Computed values

GFN1-xTB (tight binding) run on In2Ga3As5 in Imm2 finished: bulk modulus = 60 GPa
HSE06 run on trigonal Cs2PtTeO6 in P-3m1 finished: calculated band gap = 4.67 eV
r2SCAN run on tetragonal C4H12Cl2CoN20 in P4nc, at p = 8 GPa (remark: doubtful) finished: mean electron effective mass = 8.58 m_e
r2SCAN run on ZrTa2Fe3 in P4/mmm, spins alternating (100) planes finished: net magnetic moment = 0.00 μB/atom